{"formula": "amorphous InGaZnO4", "case": "O atom (bonded to 1 Ga and 3 Zn; 2.44 Å from the defect) at an O vacancy holding one H (charge -1; as H on metal; the missing O was bonded to 3 In and 1 Zn; nearest metals Zn at 1.5 Å, Zn at 1.7 Å, Zn at 1.8 Å, Zn at 2.4 Å and Zn at 3.2 Å)", "xc": "DFT (r2SCAN)", "remark": "such values missed their lab check; a learned potential made the glass; metals trap two of the electrons, and in HSE06 such forms are almost never as stable as charge +1; includes a lasting rearrangement of the glass", "C_Q(¹⁷O) [MHz]": 3.30, "EFG asymmetry parameter η": 0.69}